First-principles data

[LAK on r2SCAN geometries] ZnO (space group P63mc) doped with 2.6×10²¹ cm⁻³ Pb (6.25% of the Zn sublattice), periodic charge-neutral doping, pristine r2SCAN lattice constants, SOC not included (remark: not checked against measurements): average energy of the Pb p states in the conduction band above the VB edge = 4.82 eV, bottom of the Pb p level in the conduction band (above the valence band edge) = 4.64 eV, top of the Pb p-like level in the CB relative to the VBM = 5.09 eV, Pb p level filling (conduction band) = 0.0 %, share on Pb of the Pb p level in the conduction band = 35 %